We ran HISS+SOC on a (11-20)-oriented surface of rhombohedral Mg<sub>2</sub>STe [No. 160] (slab thickness = 8.5 Å) and found that its ionization potential is 6.35 eV.
We ran mBEEF on a (010) film of CaZrO3 (about 10 Å thick (on the ordered crystal's own axes), with Mg for the outermost Ca) and found that its ionization potential is 5.54 eV.
When the (110) surface of CsAuC2 [P4/mmm] (16.7 Å film) is calculated with optB88-vdW, the ionization potential is 4.72 eV.
We ran r²SCAN on a (001)-oriented surface of monoclinic LaScO<sub>3</sub> (lanthanum scandium oxide) [No. 11] (slab thickness = 19.2 Å) and found that its ionization potential is 5.48 eV.